Relaxed structures from a DFT study of these cases:
- a Si dangling bond (backed by three Si) with added SH near the interface of nitrided SiO2 on Si(001)
- a Si dangling bond (backed by three Si) near the interface of nitrided SiO2 on Si(001)

They can include metastable forms and reference structures, such as a clean host or a free molecule. Learned potentials proposed many of the starting structures, and made any amorphous part.

A periodic cell (H5N9O79SSi169), relaxed in r2SCAN:
263
Lattice="12.1738 0 0 0 12.1738 0 0.1774 0.0424 29.7856" pbc="T T T"
O 0.745 5.767 0.13
O 4.865 9.844 0.167
O 7.217 2.591 0.308
Si 10.7 11.718 0.333
Si 1.618 0.286 0.367
Si 8.767 3.045 0.559
O 1.286 3.408 0.643
Si 4.032 5.379 0.552
Si 10.768 7.878 0.593
Si 6.362 10.362 0.61
Si 5.784 1.912 0.667
Si 8.487 6.996 0.731
Si 3.417 9.278 0.719
Si 0.074 6.337 1.557
Si 9.793 1.254 1.734
Si 1.413 2.205 1.747
Si 10.944 9.872 1.808
Si 4.854 3.661 1.902
Si 8.611 4.962 1.884
Si 3.755 7.289 1.871
Si 7.348 8.643 1.907
Si 6.104 0.034 2.001
Si 2.42 10.934 1.967
Si 11.643 1.836 3.1
Si 10.559 5.437 3.089
Si 1.838 6.752 3.121
Si 8.027 0.613 3.217
Si 6.737 4.321 3.196
Si 5.554 7.916 3.242
Si 9.166 9.282 3.246
Si 0.595 10.299 3.245
Si 3.079 2.967 3.251
Si 4.241 11.639 3.3
Si 9.855 7.324 4.445
Si 0.033 0.021 4.53
Si 7.376 2.471 4.531
Si 11.052 3.644 4.519
Si 2.427 4.88 4.484
Si 6.144 6.103 4.598
Si 1.25 8.502 4.585
Si 4.895 9.757 4.57
Si 3.698 1.242 4.688
Si 8.577 11.024 4.66
Si 5.571 1.857 5.948
Si 9.204 3.075 5.888
Si 0.658 4.272 5.909
Si 4.267 5.485 5.879
Si 8.023 6.719 5.866
Si 11.599 7.913 5.918
Si 3.083 9.132 5.928
Si 6.721 10.375 5.939
Si 1.833 0.616 5.954
Si 10.426 11.608 5.96
Si 6.136 0.019 7.306
Si 9.799 1.264 7.285
Si 1.255 2.464 7.292
Si 4.911 3.687 7.274
Si 8.595 4.904 7.258
Si 12.214 6.093 7.274
Si 3.689 7.298 7.275
Si 7.372 8.529 7.254
Si 11.015 9.747 7.285
Si 2.465 10.954 7.289
Si 7.978 0.624 8.636
Si 3.088 3.065 8.643
Si 6.746 4.31 8.618
Si 10.4 5.51 8.643
Si 1.865 6.698 8.642
Si 5.535 7.911 8.616
Si 9.179 9.143 8.636
Si 4.296 11.575 8.64
Si 11.61 1.866 8.655
Si 0.66 10.334 8.66
Si 3.679 1.227 9.986
Si 7.358 2.465 9.958
Si 11.018 3.701 10.002
Si 2.501 4.896 10.021
Si 6.146 6.119 10.018
Si 9.78 7.325 10.019
Si 1.252 8.502 10.026
Si 4.899 9.731 9.986
Si 8.572 10.964 9.995
Si 12.22 12.184 9.981
Si 5.522 1.849 11.296
Si 9.179 3.093 11.319
Si 6.729 10.342 11.33
Si 10.407 11.57 11.342
Si 1.862 0.598 11.355
Si 0.671 4.285 11.371
Si 4.323 5.535 11.4
Si 7.965 6.712 11.399
Si 11.595 7.923 11.4
Si 3.078 9.111 11.378
Si 9.809 1.265 12.628
Si 6.077 12.18 12.633
Si 1.296 2.44 12.696
Si 4.984 3.673 12.678
Si 7.335 8.548 12.742
Si 2.408 10.92 12.725
Si 8.576 4.864 12.751
Si 12.212 6.089 12.754
Si 3.705 7.349 12.821
Si 10.99 9.769 12.754
Si 7.932 0.677 13.883
Si 11.634 1.815 14.025
Si 3.172 3.054 13.994
Si 4.255 11.526 14.007
Si 6.763 4.241 14.129
Si 10.41 5.414 14.124
Si 1.824 6.728 14.145
Si 9.156 9.174 14.092
Si 5.561 7.968 14.191
Si 0.605 10.346 14.184
Si 3.722 1.201 15.317
Si 8.534 11.127 15.296
Si 7.38 2.369 15.427
Si 2.524 4.834 15.364
Si 9.784 7.284 15.378
Si 12.17 0.048 15.504
Si 11.044 3.564 15.482
Si 6.165 6.049 15.501
Si 4.952 9.867 15.541
Si 1.179 8.52 15.597
Si 5.679 1.216 16.61
Si 1.847 0.904 16.704
Si 9.379 2.412 16.681
Si 0.881 3.862 16.706
Si 4.173 5.814 16.726
Si 7.931 6.977 16.736
Si 6.625 11.202 16.664
Si 10.114 12.172 16.691
Si 3.186 8.882 16.807
Si 11.375 8.072 16.883
H 10.784 9.439 16.931
O 3.702 7.346 17.039
O 7.252 8.496 17.019
O 1.4 2.396 17.263
O 0.735 4.872 17.976
O 2.278 12.117 17.954
O 9.094 3.228 18.119
O 4.242 5.154 18.227
N 9.967 11.342 18.243
N 7.189 10.83 18.343
N 3.015 9.483 18.448
O 0.409 10.439 18.39
H 4.437 2.635 18.473
Si 7.056 9.125 18.52
S 5.085 1.469 18.651
Si 1.948 10.784 18.808
Si 8.425 6.722 19.039
O 5.587 8.749 19.043
Si 8.483 11.685 19.097
Si 11.204 7.473 19.242
Si 11.197 10.575 19.215
O 8.248 1.119 19.305
O 8.175 8.327 19.404
Si 8.44 2.722 19.518
Si 0.86 5.234 19.546
O 7.126 5.946 19.594
Si 4.087 8.751 19.615
Si 3.833 5.599 19.745
N 9.96 6.216 19.691
O 0.45 6.805 19.713
O 6.996 3.379 19.878
O 3.741 7.201 19.953
O 2.362 4.99 20.086
N 10.968 9.017 20.06
O 11.907 4.369 20.321
O 1.973 11.053 20.401
O 11.339 11.703 20.395
Si 6.579 4.784 20.562
O 8.759 11.16 20.613
Si 10.386 4.813 20.725
O 4.971 4.922 20.685
N 9.441 3.303 20.818
O 4.049 9.635 20.978
Si 10.087 11.676 21.429
Si 2.916 10.596 21.633
Si 10.731 9.011 21.794
O 7.37 5.02 21.958
O 9.837 0.896 22.112
Si 9.329 2.403 22.326
O 10.493 5.355 22.271
O 9.421 8.184 22.252
O 3.474 11.958 22.297
O 10.479 10.493 22.432
O 12.035 8.466 22.592
O 2.153 9.727 22.75
O 7.856 2.249 23.033
O 5.848 0.524 23.076
O 10.389 3.014 23.367
Si 7.06 5.654 23.411
O 5.463 5.522 23.48
Si 4.31 0.331 23.552
O 0.43 4.446 23.614
Si 10.996 4.495 23.555
O 7.433 7.222 23.578
Si 0.946 9.112 23.61
Si 8.746 8.17 23.737
Si 6.991 1.24 23.983
O 2.906 5.239 23.999
O 3.855 1.783 24.152
O 8.393 9.656 24.307
O 7.921 0.082 24.57
O 7.802 4.78 24.555
Si 4.377 5.433 24.642
O 1.437 7.919 24.583
O 0.366 10.275 24.56
Si 1.583 4.646 24.717
H 9.674 7.54 24.669
O 4.165 11.406 24.735
O 10.385 5.041 24.944
O 10.291 11.458 25.089
O 6.188 1.967 25.233
Si 8.736 11.003 25.155
Si 4.63 2.464 25.437
O 1.882 3.297 25.549
O 4.661 4.087 25.5
O 4.514 6.796 25.501
Si 8.983 4.637 25.66
Si 11.664 10.919 25.739
O 1.114 5.662 25.86
O 5.364 9.394 25.885
Si 0.902 7.234 25.95
Si 4.364 10.659 26.137
O 11.504 7.444 26.217
O 9.056 3.134 26.258
Si 5.264 7.868 26.46
O 0.361 12.052 26.488
O 2.981 10.012 26.706
O 8.363 10.764 26.708
O 6.739 7.356 26.793
N 3.774 2.044 26.896
O 8.714 5.643 26.874
O 11.258 9.881 26.903
Si 2.291 2.932 27.075
O 1.695 7.793 27.228
O 9.215 8.193 27.247
O 4.86 11.749 27.247
Si 10.813 8.401 27.315
O 10.799 1.482 27.478
Si 8.144 7.01 27.489
Si 9.396 2.26 27.588
O 1.154 2.02 27.735
Si 2.867 8.75 27.728
Si 12.246 0.841 27.761
H 7.267 1.343 27.788
O 4.296 7.966 27.76
N 8.232 1.045 27.857
Si 4.212 0.845 28.045
O 2.339 4.243 28.051
Si 8.442 11.546 28.124
O 9.541 3.307 28.836
O 11.343 8.086 28.795
O 9.864 11.323 28.897
O 2.949 0.409 28.968
O 5.347 1.48 29.008
O 7.296 10.848 29.027
O 7.923 6.807 29.063
H 5.116 5.62 29.175
O 2.559 9.198 29.236
N 0.214 0.103 29.344
Si 2.09 4.697 29.606

A periodic cell (H5N9O79SSi169), relaxed in r2SCAN:
263
Lattice="12.1738 0 0 0 12.1738 0 0.1774 0.0424 29.7856" pbc="T T T"
O 0.745 5.768 0.131
O 4.865 9.847 0.168
O 7.217 2.592 0.307
Si 10.7 11.72 0.333
Si 1.617 0.287 0.367
Si 8.766 3.047 0.559
O 1.285 3.409 0.642
Si 4.032 5.381 0.552
Si 10.768 7.879 0.593
Si 6.362 10.364 0.611
Si 5.783 1.914 0.667
Si 8.487 6.998 0.73
Si 3.417 9.28 0.719
Si 0.073 6.339 1.558
Si 9.793 1.256 1.734
Si 1.412 2.207 1.747
Si 10.943 9.873 1.808
Si 4.854 3.663 1.903
Si 8.61 4.964 1.885
Si 3.754 7.291 1.872
Si 7.348 8.644 1.907
Si 6.104 0.036 2.002
Si 2.419 10.935 1.966
Si 11.643 1.838 3.101
Si 10.558 5.439 3.09
Si 1.837 6.755 3.122
Si 8.026 0.615 3.217
Si 6.737 4.323 3.197
Si 5.553 7.918 3.242
Si 9.166 9.284 3.246
Si 0.594 10.301 3.245
Si 3.078 2.969 3.251
Si 4.24 11.641 3.3
Si 9.854 7.326 4.446
Si 0.032 0.023 4.531
Si 7.375 2.473 4.532
Si 11.051 3.646 4.52
Si 2.426 4.882 4.484
Si 6.144 6.105 4.599
Si 1.249 8.504 4.586
Si 4.894 9.759 4.571
Si 3.697 1.244 4.689
Si 8.576 11.026 4.66
Si 5.57 1.859 5.948
Si 9.203 3.078 5.888
Si 0.657 4.275 5.91
Si 4.266 5.488 5.88
Si 8.022 6.721 5.867
Si 11.598 7.915 5.919
Si 3.081 9.134 5.929
Si 6.72 10.378 5.94
Si 1.832 0.619 5.954
Si 10.425 11.611 5.961
Si 6.135 0.021 7.306
Si 9.798 1.267 7.285
Si 1.254 2.467 7.293
Si 4.91 3.689 7.274
Si 8.594 4.906 7.259
Si 12.213 6.096 7.276
Si 3.688 7.301 7.276
Si 7.37 8.532 7.255
Si 11.014 9.749 7.286
Si 2.464 10.956 7.29
Si 7.977 0.627 8.636
Si 3.087 3.067 8.644
Si 6.744 4.313 8.619
Si 10.399 5.511 8.645
Si 1.864 6.702 8.644
Si 5.533 7.914 8.617
Si 9.178 9.146 8.637
Si 4.295 11.578 8.641
Si 11.61 1.868 8.656
Si 0.658 10.337 8.662
Si 12.218 0.014 9.984
Si 3.677 1.23 9.988
Si 7.356 2.467 9.959
Si 11.018 3.702 10.004
Si 2.5 4.898 10.023
Si 6.144 6.121 10.019
Si 9.779 7.328 10.019
Si 1.252 8.506 10.028
Si 4.897 9.734 9.987
Si 8.57 10.967 9.995
Si 5.521 1.853 11.298
Si 9.177 3.095 11.32
Si 6.728 10.347 11.332
Si 10.403 11.574 11.344
Si 1.861 0.601 11.357
Si 0.671 4.287 11.374
Si 4.321 5.539 11.402
Si 7.963 6.716 11.399
Si 11.594 7.925 11.4
Si 3.077 9.114 11.381
Si 9.803 1.267 12.632
Si 6.076 12.184 12.636
Si 1.296 2.442 12.701
Si 4.982 3.676 12.68
Si 8.575 4.867 12.749
Si 7.333 8.551 12.743
Si 2.408 10.925 12.73
Si 12.213 6.091 12.755
Si 3.703 7.352 12.825
Si 10.987 9.771 12.752
Si 7.928 0.678 13.891
Si 11.63 1.819 14.025
Si 3.173 3.057 14.001
Si 4.257 11.531 14.013
Si 6.762 4.246 14.127
Si 10.409 5.417 14.122
Si 1.823 6.729 14.149
Si 9.155 9.177 14.092
Si 5.561 7.973 14.192
Si 0.602 10.347 14.181
Si 3.725 1.205 15.326
Si 8.529 11.125 15.303
Si 7.373 2.377 15.431
Si 2.524 4.836 15.371
Si 9.786 7.287 15.374
Si 12.165 0.048 15.498
Si 11.042 3.568 15.483
Si 6.165 6.053 15.498
Si 4.952 9.873 15.544
Si 1.176 8.525 15.597
Si 5.683 1.221 16.626
Si 1.838 0.903 16.699
Si 9.376 2.412 16.679
Si 0.879 3.862 16.708
Si 4.176 5.82 16.728
Si 7.934 6.976 16.731
Si 6.623 11.202 16.677
Si 10.112 12.174 16.691
Si 3.183 8.889 16.805
Si 11.373 8.074 16.884
H 10.777 9.438 16.937
O 3.701 7.355 17.024
O 7.254 8.493 17.022
O 1.381 2.389 17.26
O 2.268 12.109 17.944
O 0.729 4.87 17.979
O 9.096 3.217 18.128
O 4.254 5.184 18.229
N 9.968 11.35 18.249
N 3.013 9.48 18.45
O 0.406 10.432 18.393
N 7.19 10.818 18.354
S 4.846 1.68 18.539
Si 7.052 9.113 18.525
Si 1.946 10.781 18.806
Si 8.428 6.705 19.031
O 5.581 8.739 19.042
Si 8.482 11.676 19.098
Si 11.205 7.469 19.242
Si 11.196 10.572 19.218
O 8.205 1.113 19.302
H 5.891 1.33 19.301
O 8.162 8.305 19.412
Si 8.448 2.715 19.527
Si 0.864 5.232 19.548
O 7.143 5.896 19.566
Si 4.081 8.745 19.618
Si 3.836 5.596 19.745
N 9.964 6.209 19.689
O 0.451 6.803 19.715
O 6.992 3.339 19.906
O 3.734 7.199 19.966
O 2.365 4.988 20.087
N 10.964 9.014 20.061
O 11.913 4.367 20.328
O 1.973 11.057 20.398
O 11.341 11.698 20.4
Si 6.577 4.766 20.56
O 8.76 11.165 20.618
Si 10.392 4.811 20.727
O 4.975 4.924 20.689
N 9.45 3.295 20.822
O 4.048 9.638 20.977
Si 10.091 11.672 21.436
Si 2.916 10.6 21.63
Si 10.731 9.005 21.795
O 7.374 5.021 21.951
O 9.841 0.893 22.117
Si 9.336 2.401 22.333
O 10.492 5.351 22.273
O 9.423 8.178 22.256
O 3.478 11.962 22.292
O 10.478 10.487 22.436
O 12.038 8.465 22.591
O 2.151 9.736 22.75
O 7.861 2.248 23.036
O 5.848 0.533 23.07
O 10.396 3.011 23.372
Si 7.062 5.651 23.405
Si 4.311 0.335 23.55
O 5.466 5.514 23.478
O 0.434 4.449 23.613
Si 11 4.495 23.557
O 7.43 7.22 23.574
Si 0.947 9.114 23.609
Si 8.745 8.166 23.739
Si 6.992 1.24 23.984
O 2.91 5.24 24
O 3.855 1.785 24.152
O 8.393 9.652 24.308
O 7.809 4.779 24.548
O 7.916 0.076 24.568
Si 4.381 5.433 24.641
O 1.443 7.922 24.582
O 0.362 10.274 24.56
Si 1.585 4.648 24.716
H 9.668 7.533 24.673
O 4.169 11.409 24.732
O 10.389 5.04 24.946
O 10.288 11.458 25.089
O 6.188 1.966 25.233
Si 8.734 11 25.156
Si 4.63 2.465 25.438
O 1.883 3.299 25.549
O 4.663 4.088 25.503
O 4.52 6.798 25.496
Si 8.985 4.637 25.658
Si 11.662 10.92 25.739
O 1.115 5.665 25.859
Si 0.905 7.238 25.948
O 5.366 9.397 25.882
Si 4.366 10.661 26.134
O 11.507 7.449 26.214
O 9.056 3.135 26.257
Si 5.267 7.871 26.456
O 0.359 12.054 26.486
O 2.983 10.015 26.702
O 8.362 10.764 26.709
O 6.743 7.361 26.791
N 3.773 2.045 26.896
O 8.713 5.644 26.872
O 11.258 9.885 26.906
Si 2.29 2.933 27.076
O 1.697 7.795 27.227
O 9.218 8.193 27.248
O 4.86 11.751 27.245
Si 10.815 8.403 27.315
O 10.798 1.483 27.478
Si 8.146 7.011 27.488
Si 9.396 2.261 27.588
O 1.154 2.022 27.735
Si 2.87 8.753 27.725
Si 12.246 0.842 27.761
H 7.266 1.345 27.789
O 4.298 7.969 27.756
N 8.231 1.046 27.856
Si 4.211 0.846 28.045
O 2.339 4.245 28.051
Si 8.442 11.547 28.125
O 9.54 3.309 28.836
O 11.346 8.085 28.795
O 9.863 11.325 28.897
O 2.949 0.41 28.967
O 5.347 1.481 29.008
O 7.295 10.85 29.028
O 7.924 6.807 29.062
H 5.115 5.622 29.175
O 2.562 9.201 29.233
N 0.214 0.104 29.343
Si 2.09 4.699 29.607

A periodic cell (H5N9O79SSi169), relaxed in r2SCAN:
263
Lattice="12.1738 0 0 0 12.1738 0 0.1774 0.0424 29.7856" pbc="T T T"
O 0.745 5.765 0.128
O 4.865 9.843 0.166
O 7.217 2.589 0.306
Si 10.7 11.716 0.331
Si 1.618 0.284 0.365
Si 8.766 3.043 0.558
O 1.284 3.407 0.641
Si 4.032 5.378 0.55
Si 10.767 7.876 0.59
Si 6.362 10.36 0.609
Si 5.783 1.911 0.665
Si 8.485 6.996 0.728
Si 3.417 9.277 0.718
Si 0.072 6.336 1.555
Si 9.792 1.252 1.732
Si 1.411 2.204 1.745
Si 10.943 9.87 1.806
Si 4.853 3.66 1.901
Si 8.609 4.961 1.881
Si 3.754 7.287 1.87
Si 7.347 8.641 1.907
Si 6.103 0.032 2
Si 2.419 10.932 1.965
Si 11.643 1.834 3.099
Si 10.557 5.436 3.087
Si 1.836 6.751 3.12
Si 8.026 0.611 3.215
Si 3.077 2.965 3.249
Si 6.736 4.32 3.194
Si 5.552 7.915 3.241
Si 9.166 9.281 3.245
Si 0.594 10.297 3.243
Si 4.24 11.638 3.298
Si 9.854 7.322 4.444
Si 0.032 0.02 4.529
Si 7.375 2.47 4.53
Si 11.051 3.643 4.517
Si 2.425 4.879 4.483
Si 6.143 6.101 4.597
Si 1.248 8.501 4.584
Si 4.893 9.756 4.569
Si 3.696 1.241 4.687
Si 8.575 11.023 4.659
Si 5.57 1.856 5.946
Si 9.202 3.074 5.886
Si 0.656 4.271 5.908
Si 4.265 5.484 5.878
Si 8.021 6.718 5.865
Si 11.598 7.912 5.918
Si 3.08 9.131 5.928
Si 6.72 10.374 5.938
Si 1.832 0.616 5.953
Si 10.425 11.607 5.96
Si 6.134 0.018 7.304
Si 9.797 1.263 7.284
Si 1.253 2.464 7.291
Si 4.909 3.686 7.273
Si 8.593 4.902 7.257
Si 12.213 6.092 7.274
Si 3.687 7.297 7.274
Si 7.37 8.528 7.253
Si 11.013 9.745 7.285
Si 2.463 10.953 7.289
Si 7.976 0.624 8.635
Si 3.087 3.064 8.642
Si 6.744 4.309 8.617
Si 10.398 5.508 8.643
Si 1.864 6.698 8.642
Si 5.533 7.91 8.616
Si 9.177 9.142 8.636
Si 4.294 11.575 8.639
Si 11.609 1.865 8.655
Si 0.657 10.334 8.661
Si 3.677 1.227 9.985
Si 7.356 2.464 9.958
Si 11.017 3.699 10.002
Si 2.5 4.895 10.022
Si 6.143 6.117 10.017
Si 9.777 7.323 10.019
Si 1.251 8.503 10.025
Si 4.897 9.731 9.986
Si 8.57 10.964 9.993
Si 12.216 12.185 9.983
Si 5.52 1.85 11.296
Si 9.177 3.092 11.319
Si 6.728 10.344 11.329
Si 10.4 11.571 11.344
Si 1.862 0.597 11.354
Si 0.67 4.284 11.372
Si 4.321 5.535 11.401
Si 7.961 6.711 11.399
Si 11.593 7.922 11.397
Si 3.077 9.11 11.379
Si 9.801 1.265 12.634
Si 6.075 12.182 12.632
Si 1.297 2.439 12.697
Si 4.981 3.672 12.68
Si 7.332 8.548 12.741
Si 10.985 9.766 12.749
Si 2.409 10.922 12.726
Si 8.573 4.862 12.75
Si 12.212 6.088 12.753
Si 3.703 7.349 12.824
Si 7.922 0.678 13.893
Si 11.634 1.813 14.022
Si 3.171 3.055 14
Si 4.257 11.528 14.007
Si 6.759 4.241 14.131
Si 10.408 5.415 14.119
Si 1.823 6.723 14.148
Si 9.153 9.173 14.092
Si 5.561 7.972 14.191
Si 0.602 10.34 14.175
Si 3.727 1.201 15.321
Si 8.523 11.123 15.299
Si 7.365 2.371 15.442
Si 2.523 4.832 15.374
Si 9.782 7.283 15.376
Si 12.16 0.035 15.496
Si 11.042 3.564 15.473
Si 6.165 6.051 15.497
Si 4.957 9.874 15.543
Si 1.177 8.521 15.593
Si 5.669 1.239 16.643
Si 1.833 0.899 16.684
Si 9.38 2.411 16.675
Si 0.874 3.857 16.707
Si 4.176 5.819 16.726
Si 7.93 6.974 16.736
Si 6.619 11.218 16.676
Si 10.107 12.17 16.687
Si 3.186 8.888 16.799
Si 11.374 8.073 16.879
H 10.783 9.439 16.932
O 3.701 7.355 17.021
O 7.25 8.492 17.017
O 1.371 2.379 17.254
O 0.724 4.86 17.981
O 2.3 12.122 17.952
O 9.124 3.227 18.119
O 4.262 5.189 18.228
N 9.963 11.347 18.242
N 7.191 10.827 18.345
N 3.015 9.482 18.445
O 0.408 10.458 18.38
H 3.973 0.944 18.509
Si 7.056 9.124 18.516
S 5.032 1.764 18.635
Si 1.948 10.779 18.804
Si 8.429 6.724 19.039
O 5.587 8.746 19.039
Si 8.477 11.689 19.097
Si 11.209 7.474 19.237
Si 11.195 10.581 19.209
O 8.241 1.126 19.293
O 8.179 8.33 19.399
Si 8.46 2.725 19.514
Si 0.865 5.233 19.547
O 7.132 5.953 19.602
Si 4.088 8.746 19.614
Si 3.839 5.597 19.743
N 9.965 6.219 19.692
O 0.456 6.806 19.705
O 7.011 3.384 19.849
O 3.739 7.201 19.963
O 2.367 4.99 20.081
N 10.976 9.021 20.053
O 11.913 4.376 20.334
O 1.98 11.062 20.393
O 11.341 11.706 20.39
Si 6.581 4.78 20.553
O 8.76 11.171 20.614
Si 10.39 4.819 20.73
O 4.977 4.923 20.686
N 9.448 3.304 20.821
O 4.05 9.64 20.972
Si 10.092 11.68 21.427
Si 2.918 10.598 21.63
Si 10.735 9.013 21.787
O 7.371 4.998 21.954
O 9.849 0.9 22.113
O 9.423 8.188 22.241
Si 9.333 2.404 22.329
O 10.488 5.359 22.277
O 3.474 11.961 22.292
O 10.485 10.495 22.427
O 12.036 8.466 22.587
O 2.151 9.73 22.743
O 7.859 2.243 23.031
O 5.848 0.522 23.075
O 10.388 3.017 23.372
Si 7.064 5.645 23.402
Si 4.31 0.332 23.55
O 5.466 5.52 23.477
O 0.43 4.45 23.614
Si 10.996 4.498 23.559
O 7.441 7.212 23.563
Si 0.946 9.112 23.606
Si 8.75 8.165 23.727
Si 6.992 1.236 23.981
O 2.909 5.236 23.995
O 3.856 1.784 24.15
O 8.394 9.649 24.303
O 7.92 0.075 24.567
O 7.805 4.774 24.55
Si 4.38 5.431 24.637
O 1.44 7.92 24.579
O 0.366 10.274 24.556
Si 1.585 4.645 24.714
H 9.68 7.535 24.656
O 4.161 11.406 24.731
O 10.386 5.041 24.949
O 10.289 11.453 25.086
O 6.19 1.964 25.231
Si 8.735 10.996 25.152
Si 4.632 2.463 25.435
O 1.882 3.296 25.546
O 4.664 4.086 25.498
O 4.513 6.795 25.496
Si 8.982 4.634 25.66
Si 11.664 10.916 25.736
O 1.122 5.663 25.858
Si 0.906 7.235 25.947
O 5.362 9.394 25.879
Si 4.362 10.659 26.133
O 11.507 7.441 26.212
O 9.055 3.131 26.257
Si 5.263 7.868 26.454
O 0.36 12.05 26.485
O 2.981 10.014 26.704
O 8.363 10.759 26.706
O 6.739 7.358 26.787
N 3.774 2.043 26.894
O 8.707 5.638 26.875
O 11.259 9.878 26.9
Si 2.29 2.93 27.072
O 1.695 7.795 27.226
O 9.216 8.188 27.239
O 4.861 11.749 27.243
Si 10.814 8.397 27.311
O 10.798 1.479 27.477
Si 8.143 7.008 27.485
Si 9.396 2.256 27.587
O 1.155 2.018 27.732
Si 2.868 8.751 27.725
Si 12.246 0.838 27.759
H 7.266 1.339 27.785
O 4.296 7.967 27.756
N 8.232 1.041 27.855
Si 4.212 0.844 28.042
O 2.338 4.241 28.05
Si 8.442 11.542 28.121
O 9.541 3.304 28.834
O 11.342 8.082 28.792
O 9.864 11.32 28.894
O 2.95 0.408 28.965
O 5.347 1.478 29.006
O 7.296 10.844 29.026
O 7.921 6.811 29.06
H 5.115 5.619 29.174
O 2.56 9.197 29.234
N 0.214 0.101 29.341
Si 2.09 4.696 29.604
